First-principles data

We ran PBEsol on cerium-doped Hf0.5Zr0.5O2 in the polar Pca2_1 phase, Ce on 12.5% of cation sites ((001)-oriented film at -2% epitaxial strain, biaxial, one Hf14Zr14Ce4O64 special quasirandom structure, uniform switching through the Pbcm phase, oxygen ions passing through the cation planes) (remark: not checked against measurements) and found that its energy difference between the reversed and initial states at fixed dopant positions is 0.1 meV per formula unit and its switched charge density along c divided by two (P_s) is 71.2 μC/cm2.

When a Tc-on-Zr substitution in monoclinic ZrO2 (P2_1/c) (charge -3, spin 1, about C1 symmetry, nucleus: O with 1 Tc at 2.07 Å and 3 Zr at 2.09 to 2.25 Å, 2.07 Å from the atom with the most spin) is calculated with DD-PBE0 on HSE06 geometries (remark: this charge is never the stable one; the ground state is unsure), the Fermi contact hyperfine coupling a_iso of ¹⁷O is -4.72 MHz, the axial component of the ¹⁷O hyperfine tensor, (A∥ − A_iso)/2 is 2.53 MHz, the ¹⁷O quadrupolar coupling constant C_Q is -1.79 MHz and the integrated spin magnetization in the atom's Voronoi volume is 0.063 electrons.

We ran r²SCAN on an In atom (bonded to 6 O; 3.79 Å from the defect) at an O vacancy (charge 0; the missing O was bonded to 4 In; nearest metals In at 2.0 Å, In at 2.0 Å, In at 2.5 Å, In at 2.6 Å and In at 3.3 Å) in amorphous In-Zn oxide (In:Zn = 2:1) (remark: such values missed their lab check, which had only other elements; a learned potential made the glass; it may ionize in a larger cell; includes a lasting rearrangement of the glass) and found that its ¹¹⁵In quadrupole coupling C_Q (eQV_zz/h) is 171 MHz and its quadrupole asymmetry parameter η is 0.71.

When H diffusion along the coincidence interface of Ru(0001) with Ta-terminated WC-type TaN(0001) (matched at 16:13 surface cells, rotated by 13.9°, TaN strained by 2.2% and 2.2%) is calculated with r²SCAN (remark: this method missed its lab check; an idealized interface), the migration activation energy E_m of the H interstitial along [2-1-10] is 0.87 eV and the migration activation energy E_m of the H interstitial along [01-10] is 0.87 eV.

We ran rev-vdW-DF2//r2SCAN+rVV10 on the etch step (*N)2(*NH)SiF + CHF3(g) → (*N)2SiF2 + *NH(CHF2) (CHF3 breaking the Si-N back bond (to *NH)) on amorphous Si3N4 surface with 4.3 F/nm² and 4.3 NH/nm² (Si site, starting coordination 1 F (1.59 Å) + 3 N (1.69, 1.80, 1.84 Å), rupture of the 1.69 Å bond, lateral cell area 1.16 nm²) (remark: not checked against measurements; one patch of a glass that a learned potential made; one site of one small amorphous model; the surface is metastable, as it has a lower form) and found that its pre-reaction adsorption energy (negative = favorable) is -0.30 eV.

When Mg-doped antipolar orthorhombic Pbca Hf0.25Zr0.75O2 with 6.25% Mg on the cation sites and 3.12% charge-compensating O vacancies on the O sites (0 GPa, Zr23Hf7Mg2O62 quasirandom supercell, single configuration) is calculated with r2SCAN+rVV10 (remark: not checked against measurements), the ΔE relative to the polar Pca2_1 phase is -11.6 meV per formula unit.

We ran PBE0-D3(BJ)//ωB97X-D3(BJ) on gas-phase ligand exchange between PtF6 and SiH2Cl2 to form PtClF5 and SiH2ClF (remark: not checked against measurements; a lower saddle may exist; strong spin-orbit coupling is left out) and found that its H(TS) − H(separated reactants) at 298 K for triplet step 1 of 2 is -47.5 kJ/mol.

When a shorted capacitor of wurtzite Al0.67Sc0.33N (0001) between Pt(111) electrodes (8 cation planes thick, ordered alloy with zigzag chains of the rarer cation, fcc Pt strained to fit the film, abrupt single-domain model, with Sc in place of all the outermost cations at its top interface, polarized away from the top interface) is calculated with TASK on r2SCAN+rVV10 geometries (remark: the same calculation in HSE06 missed its lab check), the conduction-band offset from the electrode Fermi level (P away from the interface) is 2.77 eV, the n-type SBH (polarization into the interface) is 2.63 eV, the φ_Bp at the interface where P points from the electrode into the film is 1.04 eV and the hole barrier height for polarization directed toward the interface is 1.18 eV.

We ran r²SCAN on an O atom (bonded to 3 In and 1 Zn; 2.73 Å from the defect) at an O vacancy holding one H (charge +1; as H on metal; the missing O was bonded to 3 In and 1 Zn; nearest metals In at 2.2 Å, In at 2.3 Å, Zn at 2.5 Å, In at 2.6 Å and Ga at 3.3 Å) in amorphous In-Ga-Zn-O (In:Ga:Zn = 4:1:1) (remark: such values missed their lab check; a learned potential made the glass) and found that its nuclear quadrupole coupling constant C_Q of ¹⁷O is 2.34 MHz and its quadrupole asymmetry parameter η is 0.63.

When an O atom (neighbours Zn at 1.95 Å (which has 4 O), Zn at 1.97 Å (4 O), Zn at 1.97 Å (4 O), Zn at 2.00 Å (4 O)) in amorphous gallium zinc oxide with an atomic Ga:Zn ratio of 1:5 (defect-free, melt-quenched sample 2, broadened by 1 eV, energy scale aligned to the experimental peak of ZnO) is calculated with r2SCAN with half a core hole (remark: not checked against measurements; a learned potential made the glass), the O K-edge XANES peak height (absolute cross section, peak 1 of 2) is 1.47 Mb and the O K-edge XAS peak cross-section (peak 2 of 2) is 0.64 Mb.

We ran HSE06 on r2SCAN geometries on an O atom (bonded to 3 In and 1 Ga; 2.77 Å from the defect) at an O vacancy holding one H (charge -1; as H on metal; the missing O was bonded to 4 In; nearest metals In at 2.0 Å, In at 2.5 Å, In at 2.5 Å, Ga at 2.7 Å and In at 3.2 Å) in amorphous In-Ga-Zn oxide (In:Ga:Zn = 10:1:1) (remark: such values missed their lab check; a learned potential made the glass; it may ionize in a larger cell; metals trap two of the electrons, and in HSE06 such forms are almost never as stable as charge +1; includes a lasting rearrangement of the glass) and found that its nuclear quadrupole coupling constant C_Q of ¹⁷O is 5.06 MHz.

When substitutional K on the Ru site in amorphous Ru50Zr50 (unweighted average over sites) is calculated with PBEsol on r2SCAN geometries (remark: not checked against measurements; a learned potential made the glass; some hops differ from the host atom's; sites were chosen for an easy hop of the host's atom), the binding energy to a neighboring Ru vacancy (positive = attractive) is 0.99 eV.

When the dissociation of adsorbed CH3OH into adsorbed CH3O and H on F-precovered Mo(321) (10.8 F atoms per nm²) (surface cell area 1.11 nm²) is calculated with harmonic transition-state theory on RPBE//rev-vdW-DF2 (remark: any barrier to entering the layer is left out), the log10 of the probability of reaction per impinging gas molecule at 300 °C, provided the layer does not block it is -10.9.

When OH⁻/N(CH3)4⁺ attack on the Si–O bond of Si(NH2)3–OSiH3 (SiON cluster model) in water (associative mechanism, 3 additional explicit waters, preformed etchant complex at 1 mol/L) is calculated with LC-ωPBE-D3(BJ)/SMD//B3LYP-D4 (remark: this method missed its lab check; the change with temperature is unreliable), the base-10 logarithm of the per-bond Eyring rate in s⁻¹ at 80 °C and a pre-associated etchant concentration of 1 mol L⁻¹ is 2.3.

We ran PBEsol on HSE06 geometries on a Si dangling bond (backed by three O) with added F (charge 0; 4.6 Å into the amorphous SiO2 from the interface; nearest its centre are F at 0.8 Å, Si at 0.8 Å and O at 2.0 Å) in a stack of Si(110) with an overlayer of SiO2 (remark: atoms' shifts narrowly missed their lab check; one small model of the interface) and found that its defect-induced Si 2p core-level binding-energy shift without final-state effects, for an individual atom 0.8 Å from the defect centre is 0.64 eV, its defect-induced initial-state O 1s binding-energy shift averaged over 3 atoms 2.0 Å from the defect center is 0.15 eV, its defect-induced O 1s core-level binding-energy shift without final-state effects, for an individual atom 3.0 Å from the defect centre is -0.03 eV, its defect-induced Si 2p core-level binding-energy shift without final-state effects, for an individual atom 3.0 Å from the defect centre is 0.05 eV, its defect-induced O 1s core-level binding-energy shift without final-state effects, for an individual atom 3.3 Å from the defect centre is -0.09 eV and its defect-induced Si 2p core-level binding-energy shift without final-state effects, for an individual atom 3.4 Å from the defect centre is 0.07 eV.

We ran r2SCAN with HSE06 band edges on a Pd-on-Hf substitution in HfZrO4 (P2_1) (ordered alloy) (remark: a further charge may be stable) and found that its most positive stable charge is 1 e and its minimum stable charge state is -4 e.

When the loss of one H atom from adsorbed SiH2N(CH3)2 to the Si/Ti-terminated Ti5Si3(0001) surface, leaving SiHN(CH3)2* and H* is calculated with harmonic transition-state theory on RPBE//rev-vdW-DF2 (remark: the program warned about an electronic state), the log10 k_fwd (s⁻¹) at 200 °C is 7.1, the log10 k_fwd (s⁻¹) at 300 °C is 8.2, the log10 k_fwd (s⁻¹) at 400 °C is 8.9 and the base-10 logarithm of the per-site reverse rate constant in s⁻¹ at 300 °C and unit coverages is 2.4.

We ran HSE06 on a defect pair of a substitutional Te atom and a substitutional Al atom in Si (charge 0, spin 1/2, about C3v symmetry, nucleus: Si with 4 Si at 2.35 to 2.36 Å, 5.77 Å from the atom with the most spin, mean of 3 alike) (remark: the cell is far too small for this state) and found that its integrated spin magnetization in the atom's Voronoi volume is 0.004 electrons and its s-orbital spin population in the atom's PAW sphere is 0.002 electrons.

When Cr at the coincidence interface of Rh(111) with Ti-terminated TiN(111) (substituting on the most open Rh site, one solute atom per 1.00 nm², matched at 16:13 surface cells, rotated by 13.9°, TiN strained by -0.4% and -0.4%) is calculated with r²SCAN (remark: not checked against measurements; an idealized interface, with no sites tried inside the TiN), the solute segregation energy, referenced to a substitutional site in bulk Rh (negative values favour segregation) is 0.90 eV.

When a Ga atom (bonded to 4 O; 3.50 Å from the defect) at interstitial H (charge +1; as a hydroxyl; nearest metals Ga at 2.5 Å, In at 2.6 Å, In at 2.8 Å, In at 2.8 Å and In at 3.1 Å) in amorphous In-Ga-Zn-O (In:Ga:Zn = 2:3:1) is calculated with r²SCAN (remark: such values missed their lab check; a learned potential made the glass), the ⁷¹Ga C_Q is -17.0 MHz and the quadrupole asymmetry parameter η is 0.36.

When an O atom (bonded to 1 In and 2 Ga; 2.86 Å from the defect) at interstitial H (charge -1; as a hydroxyl; nearest metals Ga at 2.4 Å, Ga at 2.5 Å, Ga at 2.8 Å, In at 2.9 Å and In at 3.2 Å) in amorphous indium gallium oxide with an atomic In:Ga ratio of 1:2 is calculated with r²SCAN (remark: not checked against measurements; a learned potential made the glass; metals trap two of the electrons, and in HSE06 such forms are almost never as stable as charge +1; includes a lasting rearrangement of the glass; without the cell's charged background, about 0.2 eV higher per unit of positive charge; with the core hole its sign may differ), the initial-state chemical shift of the O 1s binding energy from its mean in the defect-free film is -0.18 eV and the O 1s binding energy shift without final-state effects, relative to the same atom in the absence of the defect is -0.02 eV.

We ran HSE06 on P on Ge's site with added H near the interface of GeO2 on Ge(001) (3.6 Å into the Ge from interface 1) (remark: one site in one model) and found that its net spin moment of the cell at charge +1 is 1 μB and its peak single-atom spin from Hirshfeld population analysis, on Ge, in the +1 charge state is 0.35 μB.

We ran HSE06 on a Pb-on-Be substitution in bromellite (BeO) (each chemical potential set to the energy per atom of the pure element) (remark: not checked against measurements) and found that its formation energy (E_F = E_g/2) is 10.43 eV, its equilibrium charge state for a mid-gap Fermi level is 0.00 e, its formation energy in the +2 charge state with the Fermi level at the valence band maximum is 3.89 eV, its formation energy in the +1 charge state with the Fermi level at the valence band maximum is 6.77 eV, its formation energy in the 0 charge state with the Fermi level at the valence band maximum is 10.43 eV and its formation energy in the -1 charge state with the Fermi level at the valence band maximum is 18.32 eV.

We ran r2SCAN on r2SCAN+rVV10 geometries on a surface Ir atom (bonded to H, O and 9 Ir; 1.2 Å below the adsorbate-free surface's top heavy atom; one of 2 alike) beside reacted SiH2(NMe2)2 (split into C4H12N2Si (on Ir and O), H (on O) and H (on Ir)) on Ir(111), with a quarter layer of O in fcc hollows (2×2) (coverage 0.98 per nm²) (remark: other products may be lower) and found that its Bader atomic charge q(Ir) in the electronic ground state is 0.22 e and its atoms-in-molecules (AIM) charge on Ir with the core vacancy present and its charge counted is 0.06 e.

We ran r2SCAN with half a core hole on an O atom (of a hydroxyl; neighbours Zn at 2.10 Å (which has 4 O), In at 2.16 Å (6 O), In at 2.25 Å (6 O); H at 0.989 Å; 0.99 Å from the defect) at interstitial H (charge +1; as a hydroxyl; nearest metals Zn at 2.4 Å, Zn at 2.5 Å, Ga at 2.6 Å, In at 2.7 Å and In at 2.8 Å) in amorphous In-Ga-Zn-O (In:Ga:Zn = 4:2:3) (remark: such values missed their lab check; a learned potential made the glass) and found that its O K-edge NEXAFS onset shift referenced to the same atom without the defect is 1.71 eV and its O K-edge absorption centroid shift relative to the same atom without the defect is 1.57 eV.

When a free-standing wire, 0.76 nm across and running along [100], of HfN (Fm-3m) (18 atoms per unit cell, composition Hf9N9) is calculated with PBEsol + non-self-consistent spin-orbit coupling on rescaled r2SCAN geometries, the DOS at E_F is 0.549 states/(eV atom).

When Os on Ge's site in rutile GeO2 (P42/mnm) (in its lowest form at each charge) is calculated with HSE06 (remark: the spin is unsure; the supercell may bias an open shell's anisotropy; not checked against measurements), the CTL (+2/+1) referenced to the valence band edge, cell volume changed hydrostatically by -1.5% is 0.816 eV, the CTL (+2/+1) referenced to the valence band edge, cell volume changed hydrostatically by +1.5% is 0.796 eV, the (+2/+1) charge transition level above the VBM at -2% biaxial strain in the (001) plane is 0.937 eV, the (+2/+1) charge transition level above the VBM at +2% biaxial strain in the (001) plane is 0.734 eV, the CTL (+2/+1) referenced to the valence band edge at -1% strain, uniaxial loading along [100] is 0.823 eV and the CTL (+2/+1) referenced to the valence band edge at +1% strain, uniaxial loading along [100] is 0.795 eV.

When one adsorbed Mg atom on the bare (100) surface of TaC is calculated with RPBE (remark: the same calculation in r2SCAN+rVV10 missed its lab check on metal adatoms), the adatom adsorption energy, E_ads = E(slab+atom) − E(slab) − E(atom) is -0.663 eV.

We ran r2SCAN on HSE06 geometries on N on O's site next to Zn on Sn's site in rutile SnO2 (P42/mnm) (charge -2, spin 1/2, about C2v symmetry, nucleus: O with 3 Sn at 2.03 to 2.08 Å, 3.23 Å from the atom with the most spin, mean of 2 alike) (remark: in a test radical the isotropic part was over 25% off the all-electron value) and found that its Fermi contact hyperfine coupling a_iso of ¹⁷O is 2.82 MHz and its axial component of the ¹⁷O hyperfine tensor, (A∥ − A_iso)/2 is 0.30 MHz.

We ran HSE06 on r2SCAN geometries on a metal with a share of the trapped electrons at interstitial H (charge -1; with two electrons trapped on metals) in InGaZnO4 in a low-density amorphous state at 5.24 g/cm³ (remark: such values missed their lab check, which had only other elements; a learned potential made the glass; some sites may ionize in a larger cell; some sites aren't minima in HSE06; most sites include a lasting rearrangement of the glass; most sites are probably less stable than at charge +1) and found that its absolute value of C_Q(¹¹⁵In), averaged over 37 In-occupied sites is 322 MHz, its magnitude of the ¹¹⁵In NQCC C_Q, lowest of 37 In-occupied sites is 110 MHz, its max abs(C_Q) for ¹¹⁵In over 37 sites where that atom is In is 497 MHz, its ¹¹⁵In NQCC (C_Q) magnitude scatter (1σ, N = 37 In sites) is 94 MHz and its mean abs(C_Q) of ¹¹⁵In bonded to 4 O (14 sites) is 304 MHz.

When the pre-reaction complex of the gas-phase reaction Si(CH3)3(OCH3) + SiCl(OSiH3)3 → SiCl(CH3)3 + Si(OCH3)(OSiH3)3 (singlet; second reactant: a molecular model of a chloride; surface modeled: silica) is calculated with PW6B95-D3(BJ)//ωB97X-D3(BJ) (remark: not checked against measurements), the H(298 K) − ΣH(free reactants, 298 K) is -37.0 kJ/mol.

When GaN(10-10), with one OH on each top Ga and one H on each top N, after replacing 1.0 OH per nm² by F (0.99 nm² cell) is calculated with r2SCAN+rVV10, the average Bader charge on added F atoms coordinated to 1 Ga is -0.77 e and the mean bonded F-Ga interatomic distance, added F attached to 1 Ga is 1.790 Å.